Simulation summary

DD-r2SCAN gives the F_O-Al_Si complex in hafnon (HfSiO₄) (global-minimum configuration found for each charge state) (remark: the supercell may bias an open shell's anisotropy; not checked against measurements) a slope of the formation energy with tensile biaxial strain in the (001) plane (charge +1, Fermi level at the valence band top) of -54 meV/%, a slope of the formation energy with tensile strain under uniaxial stress along [100] (charge +1, Fermi level at the valence band top, minimum over orientations) of -34 meV/% and a slope of the formation energy with tensile strain under uniaxial stress along [100] (charge +1, Fermi level at the valence band top, maximum over orientations) of -17 meV/%.

DFT (r2SCAN) predicts that the C_O-C_O complex in sapphire (Al₂O₃) (global-minimum configuration found for each charge state) (remark: the supercell may bias an open shell's anisotropy; not checked against measurements) has a slope of the formation energy with tensile biaxial strain in the (001) plane (charge +1, Fermi level at the valence band top) of -186 meV/%, a slope of the formation energy with tensile strain under uniaxial stress along [100] (charge +1, Fermi level at the valence band top, minimum over orientations) of -75 meV/% and a slope of the formation energy with tensile strain under uniaxial stress along [100] (charge +1, Fermi level at the valence band top, maximum over orientations) of -54 meV/%.